DFT results

LiScNiSi (space group F-43m, cubic) by B3LYP -> longitudinal speed of sound in a polycrystal 6.885 km/s, transverse speed of sound in a polycrystal 4.055 km/s, elastic Debye temperature 562.7 K
VPd2 (space group Immm, orthorhombic), biaxial ε∥ = -1%, (010) plane by r2SCAN -> density of states within about 0.2 eV of the Fermi level 0.783 states/eV per atom, mean Fermi velocity 4.315 10⁵ m/s, energy relative to the unstrained cell 1.479 meV/atom, mean in-plane stress, positive in tension -1.893 GPa
Y4FeZn3 (space group P4/mmm) by PBEsol -> formation energy -0.2 eV/atom
BPH5Br (space group Cmc21, orthorhombic) by HSE12 -> calculated band gap 6.4 eV
Sr4PdCuZn2 (space group P-6, hexagonal) by HSE06 (remark: doubtful) -> density of states within about 0.4 eV of the Fermi level 0.602 states/eV per atom
MgHgS2 (space group Cm), +2% biaxial strain in the (001) plane, other dimensions held by LDA -> calculated band gap 1.1 eV
CuHgAlSe3 (space group Cm) by HSE06 -> volume 24 Å³/atom
NiAg2CuAl4 (space group P3m1, trigonal) by vdW-DF-C09 -> density of states within about 0.2 eV of the Fermi level 0.200 states/eV per atom
GeSi3 (space group P-4m2, tetragonal) by GW (G₀W₀@PBE) -> calculated band gap 0.9 eV
LiTaPt2 (space group P4/mmm, tetragonal) by r2SCAN -> volume 15 Å³/atom
Tl2YBiS4 (space group P-1, triclinic) by r2SCAN (remark: doubtful: it includes the strain energy of another functional's geometry) -> energy relative to the P2/m order with 46% unlike pairs 185.5 meV/atom
CdNiO2 (space group Pmmm, orthorhombic) by WC -> magnetic moment 0.0 μB/atom